First-principles data

At the PET-OMAD-S (machine-learned potential) level, Mg2CdO3 (C2/m) (under biaxial strain of +1.5% in the (100) plane) shows a strain energy E_s of 3.691 meV/atom and a mean in-plane normal stress in the tension-positive convention of 3.584 GPa.

At the mBJ level, Zn5S4Se (I-4m2) (ε_biax = +2.4% in the (001) plane, all other strains zero) shows a harmonic mean of the directional hole effective masses of 0.572 m₀.

At the DFT-PBE level, CaMgSn2 (P4/mmm) shows a formation energy from the elements of -0.41 eV per atom.

According to GFN1-xTB (tight binding), InGa3N4 (P-4m2) (under biaxial strain of +2.4% in the (001) plane) has a volume per atom of 14.2 Å3/atom.

At the SevenNet-l3i5 (machine-learned potential) level, Ga4Sb3As (Pmm2) shows a volume per atom of 27.9 Å3/atom.

According to PET-OMat-S (machine-learned potential), ZrCr2N3 (I4/mmm) (remark: not the ground state) has a formation energy from the elements of -0.85 eV per atom.

At the DFT-r2SCAN level, NaMn4O8 (C2/m) shows a total magnetic moment per atom of 1.00 μB/atom.

According to rev-vdW-DF2, PtPdTe2S2 (Pm) (under biaxial strain of +1.6% in the (001) plane) has a volume per atom of 21.1 Å3/atom.

At the DFT-PBE level, cubic PbTiO3 (Pm-3m) shows a density of 8.051 g/cm^3, an average nearest-neighbor distance of 2.149 Å, a cell parameter a of 3.969 Å and a mean distance between the titanium site and the 6 closest atoms of 1.984 Å. Experimentally, it has a = 3.961 Å (cubic perovskite). Experimentally, PbTiO3 (macedonite, tetragonal perovskite, P4mm) has a density of 7.82 g/cm³.

According to MACE-MPA-0 (machine-learned potential), ZrGeSiO6 (P2) has a volume per atom of 18.7 Å3/atom.

According to optB88-vdW, LiMgIn2 (F-43m) (at 1.5 GPa) has a volume per atom of 22.5 Å3/atom.

At the DFT-PBE level, ZrSSe (R3m) (remark: doubtful) shows a DOS near E_F (about ±0.2 eV) of 0.148 states/eV per atom.

According to DFT-PBE, HfCoNiSi2 (Cmme) (remark: doubtful: it includes the strain energy of another functional's geometry) has a formation energy from the elements of -0.73 eV per atom.

At the GFN1-xTB (tight binding) level, a 2D slab of WMoS4 (+2% in-plane biaxial strain) shows a calculated electronic band gap of 1.28 eV.

At the DFT-PBEsol level, CdZnSSe (Pmm2) (remark: doubtful) shows a mean clamped-ion dielectric constant of 7.084 and a direction-averaged n(0) of 2.662.

According to PET-MAD-S 1.6 (machine-learned potential), Sn2GeSeTe2 (P-3m1) (under biaxial strain of -0.5% in the (10-10) plane) has a strain energy E_s of 0.258 meV/atom and a mean in-plane normal stress in the tension-positive convention of -0.324 GPa.